DFT results

We ran LAK on r²SCAN geometries on an O atom (bonded to 1 Ga and 3 Zn; 3.17 Å from the defect) at interstitial H (charge -1; as a hydroxyl; nearest metals Zn at 2.2 Å, Zn at 2.3 Å, Zn at 2.4 Å, Zn at 2.5 Å and Zn at 2.8 Å) in a-Ga-Zn-O (cation ratio Ga:Zn = 1:1) (remark: such values missed their lab check; a learned potential made the glass; metals trap two of the electrons; includes a lasting rearrangement of the glass) and found that its ¹⁷O quadrupole coupling constant (C_Q) is -4.43 MHz.

When an O atom (bonded to 1 In and 2 Ga; 3.72 Å from the defect) at an O vacancy holding one H (charge +1; as H on metal; the missing O was bonded to 1 In and 3 Ga; nearest metals Ga at 1.9 Å, Ga at 2.1 Å, Ga at 2.5 Å, In at 2.5 Å and Ga at 3.2 Å) in amorphous phase of In-Ga-Zn-O with 1:4:1 cation stoichiometry is calculated with DFT (r2SCAN) (remark: such values missed their lab check; a learned potential made the glass; the sign means little, as η is near 1), the ¹⁷O quadrupole coupling constant (C_Q) is -6.00 MHz and the quadrupole asymmetry parameter η is 0.91.

When an O atom (bonded to 3 Ga and 1 Zn at 1.88 to 2.16 Å) in a-Ga-Zn-O (cation ratio Ga:Zn = 5:1) (pristine structure from quench run 4) is calculated with DFT (r2SCAN) (remark: such values missed their lab check; a learned potential made the glass), the ¹⁷O quadrupole coupling constant (C_Q) is 2.36 MHz and the quadrupole asymmetry parameter η is 0.78.

When an O atom (bonded to 3 In; 3.22 Å from the defect) at interstitial H (charge +1; as a hydroxyl; nearest metals In at 2.7 Å, Zn at 2.9 Å, In at 3.0 Å, Zn at 3.0 Å and In at 3.0 Å) in amorphous In-Ga-Zn oxide (In:Ga:Zn = 2:2:1) is calculated with LAK on r²SCAN geometries (remark: such values missed their lab check; a learned potential made the glass; includes a lasting rearrangement of the glass), the ¹⁷O quadrupole coupling constant (C_Q) is 4.65 MHz.

When an O atom (bonded to 2 In and 2 Zn; 2.92 Å from the defect) at interstitial H (charge -1; as a hydroxyl; nearest metals Zn at 2.4 Å, Zn at 2.5 Å, Zn at 2.6 Å, Zn at 2.8 Å and In at 3.3 Å) in amorphous In-Zn oxide (In:Zn = 1:1) is calculated with HSE06 on r²SCAN geometries (remark: such values missed their lab check; a learned potential made the glass; it may ionize in a larger cell; metals trap two of the electrons, and in HSE06 such forms are almost never as stable as charge +1), the ¹⁷O quadrupole coupling constant (C_Q) is 2.87 MHz.

When an O atom (bonded to 3 In and 1 Zn; 3.88 Å from the defect) at an O vacancy (charge +2; the missing O was bonded to 1 In, 2 Ga and 1 Zn; nearest metals Zn at 2.4 Å, Ga at 2.5 Å, In at 2.8 Å, Ga at 2.9 Å and Ga at 3.5 Å) in amorphous phase of In-Ga-Zn-O with 3:2:1 cation stoichiometry is calculated with LAK on r²SCAN geometries (remark: such values missed their lab check; a learned potential made the glass), the ¹⁷O quadrupole coupling constant (C_Q) is -2.20 MHz.

We ran DFT (r2SCAN) on an O atom (bonded to 3 Ga; 2.88 Å from the defect) at interstitial H (charge -1; as a hydroxyl; nearest metals Ga at 2.3 Å, Ga at 2.4 Å, Ga at 2.6 Å, Ga at 3.0 Å and In at 3.3 Å) in amorphous In-Ga oxide (In:Ga = 1:2) (remark: such values missed their lab check; a learned potential made the glass; metals trap two of the electrons, and in HSE06 such forms are almost never as stable as charge +1) and found that its ¹⁷O quadrupole coupling constant (C_Q) is 5.23 MHz and its quadrupole asymmetry parameter η is 0.07.

We ran HSE06 on r²SCAN geometries on an O atom (bonded to 1 In, 1 Ga and 1 Zn; to 2 In, 1 Ga and 1 Zn without the defect; 2.61 Å from the defect) at interstitial H (charge -1; as a hydroxyl; nearest metals Zn at 2.4 Å, In at 2.5 Å, In at 2.5 Å, Ga at 2.7 Å and Ga at 2.7 Å) in amorphous phase of In-Ga-Zn-O with 2:3:1 cation stoichiometry (remark: such values missed their lab check; a learned potential made the glass; metals trap two of the electrons, and in HSE06 such forms are almost never as stable as charge +1) and found that its ¹⁷O quadrupole coupling constant (C_Q) is 4.86 MHz.

We ran HSE06 on r²SCAN geometries on an O atom (bonded to 1 In, 1 Ga and 1 Zn at 1.84 to 2.11 Å) in amorphous phase of In-Ga-Zn-O with 2:1:2 cation stoichiometry (pristine structure from quench run 5) (remark: such values missed their lab check; a learned potential made the glass) and found that its ¹⁷O quadrupole coupling constant (C_Q) is 5.80 MHz.

When an O atom (bonded to 3 Ga; 2.43 Å from the defect) at interstitial H (charge +1; as a hydroxyl; nearest metals Ga at 2.4 Å, Ga at 2.5 Å, Ga at 2.5 Å, Ga at 2.6 Å and Ga at 3.0 Å) in Ga2O3 with an amorphous structure is calculated with LAK on r²SCAN geometries (remark: such values missed their lab check; a learned potential made the glass), the ¹⁷O quadrupole coupling constant (C_Q) is 3.98 MHz.

When an O atom (bonded to 1 Ga and 2 Zn at 1.80 to 1.95 Å) in amorphous phase of In-Ga-Zn-O with 1:3:6 cation stoichiometry (pristine structure from quench run 8) is calculated with HSE06 on r²SCAN geometries (remark: such values missed their lab check; a learned potential made the glass; the sign means little, as η is near 1), the ¹⁷O quadrupole coupling constant (C_Q) is -3.30 MHz.

When an O atom (bonded to 3 Ga; 3.03 Å from the defect) at an O vacancy with one H 3.2 Å away (charge -1; as H on metal; the missing O was bonded to 3 In and 1 Ga; the metals nearest to the vacant site are Ga at 1.7 Å, In at 1.8 Å, In at 2.5 Å, Ga at 3.6 Å and Ga at 3.7 Å) in amorphous In-Ga oxide (In:Ga = 1:1) is calculated with HSE06 on r²SCAN geometries (remark: such values missed their lab check; a learned potential made the glass; metals trap two of the electrons, and in HSE06 such forms are almost never as stable as charge +1), the ¹⁷O quadrupole coupling constant (C_Q) is 5.79 MHz.